Computed values

When tetragonal GaHg<sub>2</sub>CuTe<sub>4</sub> (space group I-42m, #121) is calculated with HSE06, the theoretical band gap is 0.59 eV.

When trigonal Zr<sub>3</sub>Hf<sub>2</sub>N<sub>4</sub> (space group P-3m1, #164) is calculated with r2SCAN+SOC, the theoretical band gap is 0.00 eV.

We ran rVV10 on tetragonal HfSc<sub>2</sub>In (space group P4/mmm, #123) and found that its theoretical band gap is 0.00 eV.

We ran HSEsol on orthorhombic GaZn<sub>2</sub>Au<sub>6</sub>Hf<sub>3</sub> (space group Immm, #71) (in the Hf<sub>3</sub>Rh<sub>6</sub>Zn<sub>2</sub>Ga lattice) and found that its theoretical band gap is 0.00 eV.

When Cs2Ta2TeSSe4 (space group P1) is calculated with HSE06, the theoretical band gap is 0.56 eV.

When orthorhombic Zn<sub>2</sub>BaGe<sub>2</sub> (space group Fmmm, #69) is calculated with HSE06, the theoretical band gap is 0.00 eV.

When Au2SiS3 (space group Cc) is calculated with HSE06, the theoretical band gap is 2.72 eV.

We ran r2SCAN+SOC on Mo4SnPN2 (space group P-6m2) and found that its theoretical band gap is 0.00 eV.